Computed values

r2SCAN+rVV10 predicts that the reaction [C2H5S]* + Mo(CO)6 → [C2H5S]Mo(CO)5* + CO at a full inhibitor layer of ethanethiol (bound by EtSH → C2H5S* + ½ H2; 6.1 per nm²) on bare W(110) (1.48 nm² cell) (remark: not checked against measurements; from a constrained structure, not a true saddle) has an apparent barrier (transition state vs. separated reactants) of 4.11 eV and an activation barrier from the adsorbed state of 4.47 eV.
optB88-vdW//r2SCAN+rVV10 predicts that the reaction O-H* + MoO2Br2 → O-MoO2Br* + HBr at a full inhibitor layer of bis(dimethylamino)dimethylsilane (bound by SiMe2(NMe2)2 + H* → SiC4H12N* + C2H7N; 2.1 per nm²), less one molecule per cell, on amorphous SiO2 surface with an OH density of 4.1 nm⁻² (supercell area of 1.45 nm²) (remark: not checked against measurements; a higher saddle may lie on the way; an unconfirmed saddle; one patch of a glass that a learned potential made; the reference layer relaxed to a lower form; the slab has a lower form) has an apparent barrier (transition state vs. separated reactants) of -0.08 eV, an activation barrier from the adsorbed state of 0.68 eV and an increase in TS energy caused by the inhibitor, relative to the uninhibited surface, each at its best site of -0.09 eV.
rev-vdW-DF2//r2SCAN+rVV10 gives the reaction RuCp2 → C10H9Ru* + H* (by C-H scission; RuCp2 = bis(cyclopentadienyl)ruthenium) on pristine Ru(0001) (supercell area of 1.01 nm²) (remark: r2SCAN+rVV10 missed its lab check on barriers; a higher saddle may lie on the way) an apparent barrier (transition state vs. separated reactants) of -1.72 eV.
r2SCAN+rVV10 predicts that the reaction [C5H7O2]* + RuO4 → [C5H7O2]O2RuO2* at a full inhibitor layer of acetylacetone (enol) (bound by Hacac → C5H7O2* + ½ H2; 3.4 per nm²) on bare TiN(100) (1.78 nm² cell) (remark: not checked against measurements) has an apparent barrier (transition state vs. separated reactants) of -0.60 eV and a ΔE, separated reactants → adsorbed products of -1.98 eV.